First-principles data

B3LYP-D4/C-PCM run on first transition state for Zn–Te bond cleavage in Zn(OH)(H₂O)₂-TeH (ZnTe cluster model) by HCl in water, 3 further explicit waters, etchant at 1 mol/L, its parts already together, a path on which the metal first binds the new group; at this point: Zn-Cl forms finished: Zn-Te distance (bond to the leaving group) = 2.572 Å, magnitude of the imaginary frequency = 64 cm-1, Zn-Cl distance (forming bond) = 2.958 Å, angle between the forming bond and the bond to the leaving group = 89 degrees